CH2OH(ads) on F-precovered Ir(111) with an F areal density of 13.6 × 10^14 cm⁻², 1.03 nm² cell; r2SCAN+rVV10//rev-vdW-DF2 (remark: the same calculation in rev-vdW-DF2 missed its lab check on clean surfaces); energy of formation from CH4(g), H2O(g) and H2(g) -0.55 eV; shift in adsorption energy vs. the clean surface (positive if weaker) -1.23 eV
a-SiO2 with OH:Si = 1:6 (Si36O75H6 cell), one N2 molecule, at one cell's bottleneck, in a ring of 7 Si and 7 O atoms, centred 2.01 Å from the nearest atom of the undisturbed glass, closest contact N to O 2.50 Å, at the transition state; r2SCAN+rVV10 (remark: the glass is a bond-switching model); highest harmonic frequency from the guest-only partial Hessian 2490 1/cm; 2nd highest harmonic vibrational wavenumber of the guest in the rigid glass 290 1/cm; 3rd largest harmonic wavenumber of the guest species with the host immobilized 230 1/cm; 4th highest harmonic eigenfrequency of the guest with the glass immobilised 210 1/cm; 5th highest harmonic eigenfrequency of the guest with the glass immobilised 180 1/cm
Cl-terminated Si(100)-(2×1), one Cl per dimer atom, etch step Cl2(g) → Cl (held as an anion, near the surface but with no covalent bond to it) + Cl (on a further Si and a further Si), with the surface's Si-Si parted (the first reaction of Cl2 near the Ge-Si back bond of (*Si)2(*SiCl)GeCl; Ge in place of the reacting Si atom), 1.18 nm² cell; rev-vdW-DF2//r2SCAN+rVV10 (remark: r2SCAN+rVV10 missed its lab check on barriers; another bond may react more easily); activation energy E_a, referenced to the adsorbed state 0.72 eV; transition-state energy vs. reactants at infinite separation 0.53 eV; reverse activation barrier, E_a,rev 0.31 eV; largest cumulative energy rise between any state and a later one on the reaction pathway 0.72 eV
InGaZnO4 (amorphous, low density, 5.24 g/cm³), O atom (bonded to 1 In, 2 Ga and 1 Zn; 3.48 Å from the defect) at interstitial H (charge -1; as a hydroxyl; nearest metals Zn at 2.4 Å, Zn at 2.4 Å, Ga at 2.6 Å, In at 2.9 Å and In at 3.5 Å); LAK on r2SCAN geometries (remark: such values missed their lab check; a learned potential made the glass; it may ionize in a larger cell; metals trap two of the electrons, and in HSE06 such forms are almost never as stable as charge +1); C_Q(¹⁷O) -3.43 MHz
a-Si3N4 surface bearing 4.3 NH2 groups and 4.3 NH groups per nm², reaction N-H* + TiBr4 → N-TiBr3* + HBr, 1.16 nm² cell, gas at 10 Pa; transition-state theory on ωB97M-V//r2SCAN+rVV10 (remark: r2SCAN+rVV10 missed its lab check on sticking probabilities; its edge-sharing tetrahedra may be unusually reactive; one patch of a glass that a learned potential made; the adsorbed by-product has given its proton to another atom; the saddle may be that of another motion; the slab has a lower form); log10(k_rev/s⁻¹) at 250 °C 7.0
Gd-doped m-HfO2 (P21/c), 6.25 cat% Gd, with 1.56% compensating O vacancies, stress-free, one quasi-random Hf30Gd2O63 cell; r2SCAN+rVV10 (remark: not checked against measurements); ΔE relative to the polar Pca2_1 phase -29.7 meV per formula unit
SiO2 on Si0.75Ge0.25(001) pseudomorphic to Si, Si dangling bond (backed by two Si and one Ge, a centre of the Pb family) near the interface, 0.9 Å into the Si0.75Ge0.25 from interface 1, total charge 0, reaction: Si-H + HCl → Si-Cl + H2; RPBE (remark: one path at one site in one model; not checked against measurements); IS energy vs. isolated neutral passivated site + HCl(g) 1.30 eV; transition-state energy relative to the isolated neutral passivated site and gas-phase HCl 2.11 eV; final-state energy minus the summed energies of the separate neutral passivated site and gas-phase HCl molecule 0.46 eV; reaction energy referenced to isolated reactants, with the products fully separated -0.16 eV
one Ru atom on free-standing monolayer 1H-WSe2 with one W vacancy, where it lands from below; r2SCAN+rVV10 (remark: this method missed its lab check); z − z_mid, with z_mid the mid-plane of the sheet -2.51 Å
a-In-Ga-O (In:Ga = 3:1) containing an O_i defect, at a site where it rests at charge 0 as a peroxide ion, with O bonded to Ga at 1.90 Å, In at 2.24 Å, In at 2.45 Å, and O bonded to In at 2.18 Å, In at 2.28 Å, Fermi level at the conduction band minimum, against ½O2; HISS (remark: a learned potential made the glass; not checked against measurements, and a related check on crystals missed; one site in one model); defect formation energy, q = 0 0.68 eV; defect formation energy, q = -2 -1.14 eV
boron carbide (B13C2), r2SCAN structure; r2SCAN + Boltzmann transport with a constant mean free path (remark: this method missed its lab check); ordinary R_H at 295 K (H ∥ a, low-field limit, negative if electron-like) 1.10 ×10⁻¹⁰ m³/C; ordinary Hall resistivity per unit field ρ_H/B at 295 K for weak B along c (negative for electron-like conduction) 1.85 ×10⁻¹⁰ m³/C; ordinary R_H at 295 K (low-field limit, directional average, negative if electron-like) 1.35 ×10⁻¹⁰ m³/C
P in place of one Ru atom 1.3 Å below the Al-terminated RuAl(100) surface; rev-vdW-DF2 (remark: run without spin, though it may be magnetic; metastable, as the impurity lies over 1 eV lower away from the site); height h of P above the top atoms of the bare surface -1.66 Å; off-center displacement of P 0.54 Å; r(P–nearest Al) 2.40 Å; r(P–nearest Ru) 2.48 Å; Bader charge on P -1.23 e; maximum host-atom displacement 0.29 Å
oxygen atom at a regular site near the amorphous Al2O3/amorphous InGaZn4O7 interface, 1.9 Å into the amorphous Al2O3 from interface 1, total charge +1, reaction: O-H → H on another O, sought towards the channel's middle; r2SCAN + transition-state theory with a kT/h prefactor (remark: one path at one site in one model; the products have a lower arrangement; not checked against measurements); decadic logarithm of the ZPVE-corrected rate constant of the reverse reaction in s⁻¹ at 125 °C 5.8; decadic logarithm of the ZPVE-corrected rate constant of the reverse reaction in s⁻¹ at 400 °C 8.9
reaction hfac* + O* → CF3C(O)CC(CF3)O* + OH* on Rh(111), hfac: hexafluoroacetylacetonate; r2SCAN+rVV10//rev-vdW-DF2 (remark: not checked against measurements; the slab's lower magnetic state isn't used); ΔE of reaction with adsorbates at infinite separation 0.55 eV
amorphous HfO2 with 6.7 OH per nm², reaction O-H* + Hf(NMe2)4 → O-Hf(NMe2)3* + HNMe2 (Hf(NMe2)4 = tetrakis(dimethylamido)hafnium) at a full inhibitor layer of methanesulfonic acid (bound by MeSO3H + OH* → CH3SO3* + H2O; 4.2 per nm²), less one molecule per cell,, 1.19 nm² cell, gas at 10 Pa; transition-state theory on rev-vdW-DF2//r2SCAN+rVV10 (remark: not checked against measurements; an unconfirmed saddle; one patch of a glass that a learned potential made; the reference layer relaxed to a lower form; the separated products may be too high; with estimated vibrations); log10 of the net rate per site in s⁻¹ at 150 °C, for this reaction in the absence of competing ones -6.3; log10 of the net rate per site in s⁻¹ at 250 °C, for this reaction in the absence of competing ones -6.5; log10 of the net rate per site in s⁻¹ at 350 °C, for this reaction in the absence of competing ones -6.6
W on the Al site at the Σ5 (210)[001] symmetric tilt grain boundary of L1_2 Al3Sc, 0.89 solute atoms per nm²; RPBE (remark: not checked against measurements); E_seg (best site, relative to the matching site in bulk Al3Sc, negative if bound) -0.74 eV
Ga-doped wurtzite AlN with Ga on 66.7% of cation sites, stress-free, one quasi-random Ga32Al16N48 cell; PBEsol; piezoelectrically stiffened longitudinal sound velocity along the c axis 8.66 km s⁻¹
an O vacancy with added N near the interface of amorphous Al2O3 on amorphous InGaZnO4, 0.6 Å into the amorphous Al2O3 from interface 1; TASK (remark: one site in one model; a metastable level in HSE06; the glass itself may hold the carrier; includes a wider rearrangement of the stack; its depth differs with its charge; the same calculation in HSE06 missed its lab check); E(+2/+1) − E_V, with E_V of amorphous InGaZnO4 0.88 eV; E(+1/0) − E_V, with E_V of amorphous InGaZnO4 0.37 eV
alpha-quartz SiO2 (P3221), C on O's site next to interstitial Cu, charge +1, spin 1, about C1 symmetry, nucleus: O with 2 Si at 1.65 to 1.66 Å and 1 Cu at 2.11 Å, 3.56 Å from the atom with the most spin; r2SCAN on HSE06 geometries (remark: the ground state is unsure; the sign means little, as η is near 1); ¹⁷O C_Q -4.47 MHz
organosilicate glass (SiCOH) with one methyl group to each Si (modelled as Si22C22O33H66), one H2 molecule, at one cell's bottleneck, centred 1.28 Å from the nearest atom of the undisturbed glass, closest contact H to H 2.20 Å; transition-state theory on r2SCAN+rVV10 (remark: not checked against measurements; the glass is a bond-switching model; uncertain by an order of magnitude or more; a real film may be far more permeable); log10 P at 25 °C for that cell (dilute-gas permeability P in mol/(m·s·Pa)) -16.5; log10 P at 200 °C for that cell (dilute-gas permeability P in mol/(m·s·Pa)) -15.0; log10 P at 400 °C for that cell (dilute-gas permeability P in mol/(m·s·Pa)) -14.2
single Cr atom on S-deficient freestanding monolayer 1T-ZrS2, with a closest pair of S atoms removed from the top and bottom surfaces, at the transition state for passing through; r2SCAN+rVV10 (remark: the spin state depends on the k-mesh); Cr magnetic moment (Hirshfeld) 3.78 μB; total spin moment M_tot 4 μB
a 4-layer stack of H-MoTe2 in AbA BcB CaC AcA stacking, sites lettered from the bottom, anions in capitals; rev-vdW-DF2 (remark: not checked against measurements); E_VBM − E_vac (top side) -5.010 eV; conduction band edge with respect to the vacuum level above the slab -4.199 eV
YCuSi (yttrium copper silicide) (P63/mmc), r2SCAN structure; LAK; ρ₀λ product along a (constant mean free path approximation) 24.4 ×10⁻¹⁶ Ω m²; product of bulk resistivity and electron mean free path for current along c, with constant mean free path 43.0 ×10⁻¹⁶ Ω m²; product of bulk resistivity and electron mean free path ρ_0λ (constant λ, conductivity averaged over directions) 28.5 ×10⁻¹⁶ Ω m²
gas-phase dissociation SeEtF → SeEt + F; CCSD(T)//ωB97X-D3(BJ) (remark: not checked against measurements); D_0 3.49 eV
aqueous-phase Si–N bond cleavage by H2O in the silicon nitride model cluster Si(NHSiH3)2(OH)-NHSiH3, 3 further explicit waters, in pure water, direct path with no adduct; PBE0-D3(BJ)/SMD//B3LYP-D4 (remark: this method missed its lab check; the change with temperature is unreliable; ωB97M-V's Si-N barriers are far below those from measured etch rates); log10 of the per-bond transition state theory rate in s⁻¹ at 80 °C in pure H2O -3.4; log10 of the per-bond transition state theory rate in s⁻¹ at 160 °C in pure H2O -2.0